{"compound": "CuIrLa4", "space_group": "P21/m", "method": "r2SCAN meta-GGA", "DOS at EF [per eV per atom]": 1.14}
{"compound": "GeLa4SeTe2", "space_group": "P2/m", "method": "r²SCAN+rVV10", "volume-normalised absorption cross-section of a small spherical particle in water over 400–700 nm [μm²/μm³]": 14, "volume-normalised absorption cross-section of a small spherical particle in water over 700–1350 nm [μm²/μm³]": 14}
{"compound": "Au2BaCa4", "space_group": "P21/m", "method": "r2SCAN meta-GGA", "D(EF) with spin-orbit interaction [per eV per atom]": 0.84}
{"compound": "CaAu2Ge2", "space_group": "I4/mmm", "method": "r2SCAN meta-GGA", "Ca 3d contribution to N(EF) in states per eV per Ca atom": 0.30, "Au 5d contribution to N(EF) in states per eV per Au atom": 0.13, "Ge 4s contribution to N(EF) in states per eV per Ge atom": 0.083, "Ge 4p contribution to N(EF) in states per eV per Ge atom": 0.59}
{"compound": "Ba4Pt3Au", "space_group": "Pmm2", "method": "r2SCAN meta-GGA", "plasma frequency [eV]": 3.00, "r.m.s. Fermi speed [×10⁵ m/s]": 5.91, "resistivity–mean free path product (ρλ) [×10⁻¹⁶ Ω m²]": 34.0, "plasma frequency along the direction where it is lowest [eV]": 2.39, "maximum plasma energy ħω_p [eV]": 3.45, "ρ0λ along the best axis [×10⁻¹⁶ Ω m²]": 27.6}
{"compound": "GeY2Zn", "space_group": "P21/m", "method": "r2SCAN meta-GGA", "4d-projected electron count per Y site in the occupied bands": 2.1, "yttrium 4d band centre (filled states only, Fermi level at zero) [eV]": -1.60, "3d-projected electron count per Zn site in the occupied bands": 9.9, "zinc 3d band centre (filled states only, Fermi level at zero) [eV]": -7.12, "4s-projected electron count per Ge site in the occupied bands": 1.4, "germanium 4s band centre (filled states only, Fermi level at zero) [eV]": -8.51}
{"compound": "F4FrMn", "space_group": "P4/n", "method": "r²SCAN+U", "magnetization [T]": 0.45}
{"compound": "Mg3TiAu4", "space_group": "Pmmm", "method": "r2SCAN meta-GGA", "cell volume per atom [Å³/atom]": 17}
{"compound": "Ca3Hf2NbN6", "space_group": "C2/m", "method": "r2SCAN meta-GGA", "plasma frequency [eV]": 3.54, "r.m.s. Fermi speed [×10⁵ m/s]": 6.04, "resistivity–mean free path product (ρλ) [×10⁻¹⁶ Ω m²]": 24.1, "plasma frequency along the direction where it is lowest [eV]": 3.40, "maximum plasma energy ħω_p [eV]": 3.72, "ρ0λ along the best axis [×10⁻¹⁶ Ω m²]": 21.8}
{"compound": "MnV4W", "space_group": "P2/m", "method": "r2SCAN meta-GGA", "first-neighbor distance r(V–V) [Å]": 2.54, "first-neighbor distance r(V–Mn) [Å]": 2.55, "first-neighbor distance r(V–W) [Å]": 2.59}
{"compound": "O9Sr2V3", "space_group": "P21/c", "method": "HSE06 hybrid DFT", "calculated E_gap [eV]": 3.1}
{"compound": "KNaPuCl6", "space_group": "P-31c", "method": "r²SCAN+rVV10 shifted to the HSE06 gap", "absorption threshold for vertical transitions at α = 1 μm⁻¹ [eV]": 2.98, "calculated blueshift of the absorption onset from the bandgap [eV]": 0.10, "absorption threshold for vertical transitions at α = 10 μm⁻¹ [eV]": 4.10, "linear absorption coefficient (direct transitions, 589 nm) [per μm]": 0.00, "theoretical maximum power conversion efficiency of a 0.5 μm thick solar cell from direct absorption [%]": 2.2}
{"compound": "Ba2GaN", "space_group": "Pnma", "method": "r²SCAN+rVV10", "zz component of the Ga electric-field-gradient tensor in its principal axis system [×10²¹ V/m²]": -15.7, "asymmetry parameter of the electric field gradient at Ga": 0.11, "size of the Ga NMR quadrupolar coupling CQ [MHz]": 65.1, "max. NQR freq. (Ga) [MHz]": 32.6, "zz component of the N electric-field-gradient tensor in its principal axis system [×10²¹ V/m²]": 0.99, "asymmetry parameter of the electric field gradient at N": 0.61}
{"compound": "In2MnO5", "space_group": "Pnma", "method": "r²SCAN+U", "3d-projected electron count per Mn site in the occupied bands": 4.8, "centroid of the occupied Mn 3d PDOS (E_VBM = 0) [eV]": -3.84, "5s-projected electron count per In site in the occupied bands": 0.6, "centroid of the occupied In 5s PDOS (E_VBM = 0) [eV]": -5.07, "5p-projected electron count per In site in the occupied bands": 0.7, "centroid of the occupied In 5p PDOS (E_VBM = 0) [eV]": -3.37}
{"compound": "Ni4BiSb12", "space_group": "Im-3", "method": "r2SCAN meta-GGA", "interband imaginary permittivity ε″ at 3 eV": 19, "interband imaginary permittivity ε″ at 5 eV": 6.8}
{"compound": "Al2Au8Cu3", "space_group": "C2/m", "method": "r2SCAN meta-GGA", "mean imaginary part of the interband dielectric function from 800 to 2500 nm": 53}